RPBE ΔSCF on r2SCAN+rVV10 geometries run on bare NiSi(010), in the setting Pnma, whose b is the shortest axis, C atom (in CH3; bonded to 3 H, and to Si of the surface) of reacted Pt(MeCp)Me3 (split into C2H6Pt (on Ni and Si), C6H7 (on Ni and Si) and CH3 (on Si)), coverage 0.89 per nm² (remark: its lab check passed, but had no case like this; the thin slab distorts; the surface is metastable, as it has a lower form; other products may be lower) finished: core-level C 1s binding energy (from the Fermi level, calibrated to one measured line) = 283.63 eV
HISS run on m-HfO₂, Liᵢ–Sr_Hf center, net spin 1 μB at charge +2 and 0 μB at charge +1 (remark: such values missed their lab check) finished: emission width at 0 K (electron capture at charge +2) = 0.57 eV
r2SCAN run on Nb₃Al in Pm3̄n, cubic, freestanding nanowire (growth direction [111], diameter 0.63 nm), 16 atoms per repeat, as Al4Nb12 (remark: this method missed its lab check on elements' work functions; partly reconstructed from the ideal cut; magnetic here, unlike the bulk, perhaps spuriously; counted from a Fermi level inside its gap) finished: work function = 3.57 eV
PBE0-D3(BJ)/SMD//B3LYP-D4 run on HF₂⁻-induced Si–Si cleavage of SiH(SiH₃)₂-SiH₃ in water (cluster model for Si), 1 further explicit water, etchant at 1 mol/L, associative path (remark: this method missed its lab check; rough, as its top isn't a saddle; with so few waters the barrier may be far off) finished: Gibbs energy barrier at 25 °C (largest rise from the reactants or any minimum reached first) = 127.1 kJ/mol, log10 of the Eyring rate per bond in s⁻¹ (25 °C, 1 mol/L of etchant) = -9.5
r2SCAN+rVV10 run on hydrogenated amorphous silicon carbide (SiC:H) with 42% H (modelled as Si40C44H60), reaction Si-H + CH3OH → Si-OCH3 + H2 of one molecule with one Si-H bond, at one 1.48 Å bond picked as typical, with the attacked Si bonded to 1 H and 3 C, and the leaving H to 1 Si, in the product (remark: the glass is a bond-switching model) finished: distance from the attacked Si to the molecule's O = 1.67 Å
ωB97X-D3(BJ) run on gaseous SiCl3(hfac), name: trichloro(hexafluoroacetylacetonato)silane finished: zero-point energy = 2.019 eV
HSE06 run on F on O's site in amorphous In-Zn oxide (In:Zn = 1:3), at an O site originally bonded to Zn at 1.93 Å, Zn at 1.96 Å, In at 2.17 Å, Zn at 2.19 Å (remark: a learned potential made the glass; not checked against measurements; one site in one model) finished: Fermi level, counted upwards from the conduction band minimum, at which the ion takes two electrons and parts into a neutral O vacancy and a distant ion (charge +1) = 1.03 eV
r2SCAN+rVV10 run on monoclinic HfO₂ (P21/c) alloyed with La and P at 6.25% and 6.25% of the metal sites, respectively, stress-free, one quasi-random Hf28La2P2O64 cell (remark: not checked against measurements) finished: shortest edge of the pseudocubic cell = 5.165 Å, middle edge of the pseudocubic cell = 5.165 Å, longest edge of the pseudocubic cell = 5.358 Å
r2SCAN run on silicon dangling bond with two Si neighbors and one O neighbor, near the interface between Si(001) and Al₂O₃, 0.6 Å into the Si from interface 1, the upper (001) face of Si against Al2O3, total charge 0, reaction: Si-H + HCl → Si-Cl + H2 (remark: one path at one site in one model; not checked against measurements) finished: reaction energy from separated reactants to separated products = -0.24 eV
r2SCAN ΔSCF on HSE06 geometries run on a-Al₂O₃/a-SiO₂ stack, Si atom (bonded to 1 H at 1.48 Å and 3 O at 1.58 to 1.66 Å; bonded to the added H; 0.2 Å into the amorphous Al2O3 from the interface) at an O vacancy with added 2 H (charge 0; 0.8 Å into the amorphous Al2O3 from the interface) in a stack (remark: atoms' shifts narrowly missed their lab check; one small model of the interface; the frozen core made Si's shifts 12% too large in test molecules) finished: core-level Si 2p binding-energy shift (relative to the same atom without the defect) = 0.19 eV
LAK on r2SCAN geometries run on amorphous InGaZnO_x (In/Ga/Zn molar ratio 1/4/1), Ga atom (bonded to 5 O; 3.28 Å from the defect) at an O vacancy holding one H (charge -1; as H on metal; the missing O was bonded to 1 In and 3 Ga; nearest metals Ga at 1.8 Å, Ga at 2.0 Å, In at 2.5 Å, Ga at 2.5 Å and Ga at 3.1 Å) (remark: such values missed their lab check; a learned potential made the glass; metals trap two of the electrons, and in HSE06 such forms are almost never as stable as charge +1) finished: quadrupole coupling C_Q of ⁷¹Ga = 12.5 MHz
PW6B95-D3(BJ)//ωB97X-D3(BJ) run on the gas-phase protolysis TaF5 + CH3CH2OH → Ta(CH3CH2O)F4 + HF (remark: the same calculation in ωB97M-V missed its lab check on activation energies; the saddle lies below the separated products) finished: activation enthalpy at 298 K (from separated reactants, singlet path) = -12.2 kJ/mol
binary-encounter-Bethe (BEB) theory on G0W0 levels//ωB97X-D3(BJ) run on gaseous AlMe2(NHMe), name: dimethyl(methylamido)aluminium (remark: this method missed its lab check) finished: peak total electron-impact ionization cross section = 15.6 Å²
HSE06 run on 4H-SiC in P63mc, Ge on Si's site next to O on C's site, 4H polytype, charge +1, spin 1/2, on the hexagonal site of C and the quasi-cubic site of Si, about Cs symmetry, nucleus: C with 3 Si at 1.87 to 1.88 Å and 1 Ge at 1.93 Å, 1.93 Å from the atom with the most spin, mean of 2 alike finished: principal ¹³C hyperfine value (smallest in size) = 3.14 MHz, principal ¹³C hyperfine value (middle in size) = 3.47 MHz, principal ¹³C hyperfine value (largest in size) = 14.7 MHz, core-polarization part of the isotropic ¹³C hyperfine coupling = -2.77 MHz
HSE06 ΔSCF on r2SCAN geometries run on amorphous In-Ga-Zn oxide (In:Ga:Zn = 4:1:1), O atom (of those within 4 Å) whose 1s level changes most at an O vacancy (charge +2) (remark: not checked against measurements; a learned potential made the glass; some sites include a lasting rearrangement of the glass) finished: scatter (1σ) of the core-level O 1s binding-energy shift (over 31 sites) = 0.43 eV
HSE06 + one-dimensional multiphonon theory run on Cu2O in Pn-3m, interstitial H, net spin 0 μB at charge +1 and 1 μB at charge 0, in a metastable form at charge +1 (remark: other routes probably dominate; depends on where the coupling is taken; such values missed their lab check badly, and real capture can be far faster) finished: direct multiphonon capture cross-section at 300 K (hole capture at charge 0) = 1.4e-18 cm², direct multiphonon capture cross-section at 150 K (hole capture at charge 0) = 8.4e-19 cm², direct multiphonon capture cross-section at 450 K (hole capture at charge 0) = 2.2e-18 cm², direct multiphonon capture coefficient at 300 K (hole capture at charge 0) = 1.2e-11 cm³/s, activation energy of the capture cross-section near 300 K (hole capture at charge 0) = 0.03 eV
RPBE on r2SCAN geometries run on α-cristobalite SiO₂(101) with 4.9 Si–H groups/nm², recoil ejection of Si from the surface, kick along the outward normal to the Si atom, which has 4 Si-O bonds to the surface and lies 2.36 Å below the highest atom, 1.63 nm² cell at 0 K (remark: not checked against measurements) finished: frozen-atom removal energy (to take neutral Si far away with every atom frozen) = 19.97 eV
optB88-vdW on rev-vdW-DF2 geometries run on clean (110) facet of RuAl, ordered monolayer of the phosphonic acid C12H24F3O3P (R-PO(OH)2 → RPO3H* + ½ H2, R = 12,12,12-trifluorododecyl), 3.99 molecules per nm², 1 per cell (remark: not checked against measurements; r2SCAN+rVV10's magnetism here may be an artefact; noisy by about 0.05 eV) finished: work function of the uncoated surface = 4.92 eV
DD-PBE0 on HSE06 geometries run on HfZrO4 in Pc, La on Hf's site next to Ta on Hf's site, polar orthorhombic phase, Hf and Zr in alternate (001) planes, charge +1, spin 1/2, about C1 symmetry, nucleus: Zr with 7 O at 2.03 to 2.29 Å, 4.03 Å from the atom with the most spin (remark: a lower, rearranged state exists; the isotropic part is numerically unsure by about 3 MHz; the isotropic part lacks core polarization) finished: isotropic ⁹¹Zr hyperfine coupling a = -13.8 MHz
r2SCAN run on BAs in F4̄3m, cubic, in uniaxial strain normal to (111), lateral lattice held finished: longitudinal modulus (at small strain) = 348 GPa
r2SCAN run on amorphous InZnO_x (In/Zn = 2/1), O atom (bonded to 3 In and 2 Zn; 2.76 Å from the defect) at an O vacancy holding one H (charge +1; as H on metal; the missing O was bonded to 3 In; nearest metals In at 2.0 Å, In at 2.3 Å, In at 2.4 Å, In at 3.1 Å and In at 3.2 Å) (remark: not checked against measurements; a learned potential made the glass; the structure isn't a minimum in HSE06; without the cell's charged background, about 0.2 eV higher per unit of positive charge; with the core hole its sign may differ) finished: initial-state O 1s binding-energy shift (relative to its element's mean in the defect-free film) = 0.41 eV, initial-state O 1s binding-energy shift (relative to the same atom without the defect) = 0.20 eV
DD-RSH-CAM run on cubic SrTiO₃ in Pm3̄m, cubic, Co_Sr center (remark: less sure for a partly filled d or f shell; this method missed its lab check) finished: transition level above valence band (0/-1) = 3.97 eV, transition level below conduction band (0/-1) = 0.30 eV
r2SCAN run on P-4m2 InAlP₂ with 6.8×10²⁰ Zn atoms/cm³ occupying 6.25% of the In positions, ordered alloy, periodic array of neutral dopants, at the undoped r2SCAN lattice, no spin-orbit coupling (remark: the same calculation in HSE06 missed its lab check) finished: computed change in the band gap on doping (between the host-like band edges) = -0.007 eV
transition-state theory on r2SCAN+rVV10 run on single manganese adatom on platinum (111) subjected to 1.5% in-plane biaxial compression (remark: not checked against measurements; only a scale, as the barrier is under 3 kT) finished: rate per path of hopping in the easiest direction (400 °C) = 1.9e+11 s⁻¹